monoclinic Al₄Pd₂Sc₃ (C2/m); DFT (r2SCAN); interband contribution to ε2 at 3 eV 9.1; interband contribution to ε2 at 5 eV 10
In6GaBi4 (P-6m2); r2SCAN+rVV10; interband contribution to ε2 at 3 eV 12; interband contribution to ε2 at 5 eV 2.7
LaZn12 (I4/mmm); DFT (r2SCAN); interband contribution to ε2 at 3 eV 13; interband contribution to ε2 at 5 eV 5.1
orthorhombic CaGe (Cmcm); DFT (r2SCAN); interband contribution to ε2 at 0.5 eV 5.8; interband contribution to ε2 at 0.75 eV 7.4; interband contribution to ε2 at 1 eV 8.1; interband contribution to ε2 at 1.25 eV 4.5; interband contribution to ε2 at 1.5 eV 3.8; interband contribution to ε2 at 2 eV 6.9